Calculated properties

DFT (PBEsol) gives trigonal CsInVCl6 [#149] (up-down-up-down spin configuration) a mean distance to the closest neighbouring atom of 2.552 Å.
DFT (r2SCAN) predicts that rhombohedral CuGePS [#160] (sheared by +1.5% between the [0001] and [1-100] axes) has a mean distance to the closest neighbouring atom of 2.215 Å, a shortest S–neighbor distance in the first coordination shell of 2.210 Å and a longest S bond length in the first coordination shell of 2.289 Å.